r2SCAN+rVV10 gives a slab model of the monoclinic Hf0.5Zr0.5O2 (010) surface (P21/c, free-standing, 6 cation layers) (Hf and Zr in alternate planes, with 2 × (O added as a peroxide) on each face per 27 Å² cell) (remark: not checked against measurements) an abs. IP polar displacement, cations vs. anions, film center of 0.052 Å and a magnitude of the relative cation–anion displacement along the surface normal in the middle of the slab of 0.006 Å.
r2SCAN+rVV10 predicts that an unsupported 5-cation-layer ZrO2 (001) slab cleaved from the centrosymmetric orthorhombic Pbcn phase (indexed on a 5.0 × 5.6 × 5.2 Å cell, bare) (remark: not checked against measurements; the Pbcn crystal isn't quite a minimum) has an abs. IP polar displacement, cations vs. anions, film center of 0.083 Å and a magnitude of the relative cation–anion displacement along the surface normal in the middle of the slab of 0.023 Å.
r2SCAN+rVV10 gives a free-standing (101) film of 8 cation layers cut from monoclinic (P21/c) HfO2 (bare) (remark: not checked against measurements) an abs. IP polar displacement, cations vs. anions, film center of 0.021 Å and a magnitude of the relative cation–anion displacement along the surface normal in the middle of the slab of 0.000 Å.